According to r²SCAN with a full core hole, an O atom (neighbours Ga at 1.86 Å (which has 4 O), Zn at 2.02 Å (4 O), Zn at 2.11 Å (4 O), Zn at 2.14 Å (4 O)) in amorphous gallium zinc oxide with an atomic Ga:Zn ratio of 1:5 (pristine, quenched model 6, 1 eV broadening, energies calibrated against the measured ZnO peak) (remark: such values missed their lab check; a learned potential made the glass) has an oxygen K-edge XAS onset (0.25 Mb cross-section threshold) of 532.47 eV, an O K-edge XAS centroid (528–548 eV) of 538.34 eV, an O K-edge XAS peak position (1st of 2 peaks) of 534.7 eV and a position of the 2nd of 2 oxygen K-edge absorption peaks of 545.3 eV.
At the DFT-HSE06 level, the B_Al-B_Al associate in AlN (charge -1, spin 1/2, about C1 symmetry, nucleus: Al with 4 N at 1.89 to 1.92 Å, 3.1 Å from the atom with the most spin) (remark: this charge is never the stable one; the isotropic part lacks core polarization) shows a smallest-magnitude principal component of A(²⁷Al) of 22.7 MHz, an aluminum-27 A-tensor principal value ranked second by magnitude of 23.3 MHz and a largest-magnitude principal value of the ²⁷Al hyperfine tensor of 27.8 MHz.
According to rev-vdW-DF2, the band of the symmetric N-H stretch of NH2 bonded to N and Rh (one mode per cell) at the reacting site after the step N2H4 → NHNH2* + H* (N2H4 dissociates at a bond to H) on clean Rh(111) (supercell cross-section 1.0 nm²) (remark: the product may have lower forms) has a mean internuclear distance r of the bonds taking part in the stretch of 1.030 angstrom.
At the LAK on r²SCAN geometries level, an O atom (bonded to 1 Ga and 2 Zn; 3.88 Å from the defect) at interstitial H (charge +1; as a hydroxyl; nearest metals Zn at 2.5 Å, Ga at 2.5 Å, Ga at 2.5 Å, Ga at 2.6 Å and Zn at 2.8 Å) in amorphous gallium zinc oxide with an atomic Ga:Zn ratio of 1:1 (remark: such values missed their lab check; a learned potential made the glass; includes a lasting rearrangement of the glass) shows an oxygen-17 quadrupolar coupling C_Q of 4.90 MHz.
At the DFT-r2SCAN level, interstitial In in amorphous Ta50C25N25 (starting positions at the largest voids, after relaxation, mean over sites) (remark: a learned potential made the glass) shows a QTAIM charge of In at the saddle point of the hop with the smallest migration barrier of 0.28 e, a volume enclosed by the zero-flux surfaces around In at the lowest-barrier hop's saddle point of 17.9 Å3, a magnetic moment of In at the saddle point of the lowest-barrier hop of 0 μ_B and a NN distance of In (saddle point, lowest-barrier hop) of 2.26 angstrom.
According to HSE06 on r²SCAN geometries, an H atom (neighbours Ga at 1.60 Å (which has 3 O), Zn at 1.82 Å (3 O); nearest O at 2.54 and 2.64 Å) at an O vacancy with one H 2.2 Å away (charge -1; as H on metal; the missing O was bonded to 3 Ga; the metals nearest to the vacant site are Ga at 1.6 Å, Ga at 1.6 Å, Ga at 2.5 Å, Ga at 3.2 Å and Ga at 3.3 Å) in amorphous In-Ga-Zn oxide (In:Ga:Zn = 1:3:2) (remark: such values missed their lab check, which had only other elements; a learned potential made the glass; metals trap two of the electrons, and in HSE06 such forms are almost never as stable as charge +1) has a nuclear quadrupole coupling constant C_Q of ²H of 0.073 MHz and a quadrupolar asymmetry parameter ηQ of 0.33.
At the r²SCAN+rVV10 level, a C atom (in C5O5W; bonded to O and W, and to Cu of the surface; one of 2 alike) of the adsorbed product of the step W(CO)6 → W(CO)5* + CO* on clean Cu(111) (at a coverage of 1.14/nm²) (remark: the product may have lower forms) shows a C-O bond distance of 1.15 angstrom, a C-W bond distance of 2.06 angstrom, an adsorbate–surface C–Cu bond length of 2.45 angstrom and a height above the topmost non-hydrogen atom of the adsorbate-free surface of 2.6 angstrom.
According to HISS, carbon interstitial near the interface of nitrided SiO2 on polar 4H-SiC surfaces (5.4 Å into the 4H-SiC from interface 2, the C face, (000-1), of 4H-SiC against nitrided SiO2, bonded to 1 C + 2 Si at charge +2, bonded to 4 Si at charge -2) (remark: one site in one model; shallow levels aren't counted; the defect moves or rebonds away from this site; its depth differs with its charge) has a favoured charge state with the Fermi energy at the 4H-SiC VBM of 2 e and an equilibrium charge state at EF = EC in 4H-SiC of -2 e.